According to r²SCAN, ordered Ba0.5Sr0.5La2O4 (Pmc2_1) has a r2SCAN gap without the coupling of 3.63 eV.
At the r²SCAN level, Ba2AlNbO6 (R-3m) shows a r2SCAN gap without the coupling of 3.19 eV.
According to r²SCAN, LiTl2SnBr5 (Cmc2_1) has a r2SCAN gap without the coupling of 2.46 eV.
According to r²SCAN, Rb2Te (P6_3/mmc) has a r2SCAN gap without the coupling of 2.09 eV. When Rb2Te (phase not stated) is measured, the band gap is 3.3 eV.
At the r²SCAN level, GeTa(PO4)3 (R3c) shows a r2SCAN gap without the coupling of 4.43 eV.
According to r²SCAN, RbKCaH4 (I4mm) has a r2SCAN gap without the coupling of 3.84 eV.
At the r²SCAN level, RbLiTiO3 (Cmcm) shows a r2SCAN gap without the coupling of 3.88 eV.
According to r²SCAN, C6H7BrO3 (P212121) has a r2SCAN gap without the coupling of 4.43 eV.
At the r²SCAN level, K2(SH)I (P21/m) shows a r2SCAN gap without the coupling of 4.20 eV.
According to r²SCAN, Ca2MgAsP (Cmc21) has a r2SCAN gap without the coupling of 1.63 eV.
At the r²SCAN level, BaBi2B4O10 (P2_1/c) shows a r2SCAN gap without the coupling of 3.92 eV.
At the r²SCAN level, ZnSbF5 (C2/c) shows a r2SCAN gap without the coupling of 4.81 eV.